Computed values

Formula & Symmetry & Functional & Result \\
\hline
Ni7Sc2 & #194 & r²SCAN & density of electronic states at εF 0.79 per eV per atom \\
CaScNi2Si4 & Amm2 & r²SCAN & EFG Vzz (Ca) 1.90 ×10²¹ V/m²; Ca-site field-gradient asymmetry parameter 0.27; unsigned quadrupole coupling constant (QCC) of Ca 1.88 MHz; frequency of the uppermost Ca NQR line 0.400 MHz; EFG Vzz (Sc) 2.10 ×10²¹ V/m²; Sc-site field-gradient asymmetry parameter 0.38 \\